| Crystal | Symmetry | System | Method | Result | observed |
|---|---|---|---|---|---|
| tetragonal In6NiCuPd4 | I4/mmm | - | HSE06 | density of electronic states g(E) within roughly 0.4 eV on either side of the Fermi level 0.229 states/eV per atom | - |
| monoclinic AlGa6N2As5 | Cm | [010] axis strained uniaxially by -1.2% | PBEsol | cell volume per atom 18.7 Å3/atom | - |
| orthorhombic PbS | Cmcm | pressure: 4 GPa | rev-vdW-DF2 | m_h* (harmonic average over directions) 0.178 mₑ; 50th-percentile optical transition energy 2.958 eV | PbS (halite, Fm-3m) at ambient pressure: hole mass 0.1 m_e (density-of-states) |
| trigonal Ag3CeSb2 | P-3m1 | - | HSE06 | calculated E_g 0.00 eV | - |
| Pb2ZnWO6 | I4/m | - | HSE06 | cell volume per atom 12.8 Å3/atom | - |
| tetragonal CoCdC4N4Se4 | I-4 | - | r2SCAN | CBM effective mass 1.98 mₑ | - |
| monoclinic C4Br6 | C2/m | - | DD-PBE0 | calculated E_g 6.03 eV | - |
| rhombohedral Hf2Sc3N4 | R-3m | - | PBEsol | density of electronic states g(E) within roughly 0.2 eV on either side of the Fermi level 0.321 states/eV per atom | - |